Computed values

BaPtAl₉ (#194); DFT-r2SCAN; ε2 at 0.5 eV excluding the intraband (Drude) term: 65; ε2 at 0.75 eV excluding the intraband (Drude) term: 62; ε2 at 1 eV excluding the intraband (Drude) term: 61; ε2 at 1.25 eV excluding the intraband (Drude) term: 52; ε2 at 1.5 eV excluding the intraband (Drude) term: 35; ε2 at 2 eV excluding the intraband (Drude) term: 34